Simulation summary

According to DFT (r2SCAN), La3Al2Ge4 [C2/m] has a calculated band gap E_g of 0.00 eV. At the HSE03 level, tetragonal Nb1 Ru3 [I4/mmm, #139] shows a calculated band gap E_g of 0.00 eV. Experiment gives Nb1 Ru3 (phase not stated) a band gap of 0 eV (a metal, no gap). At the hybrid DFT (HSE06) level, tetragonal gallium antimonide(100) [I-4m2, #119] (5.5 Å thick film) shows a calculated band gap E_g of 0.00 eV. Experimentally, bulk GaSb (zinc blende, F-43m) has a band gap of 0.73 eV (300 K, direct). According to hybrid DFT (HSE06), tetragonal Nb5 Ru1 [P4/mmm, #123] has a calculated band gap E_g of 0.00 eV.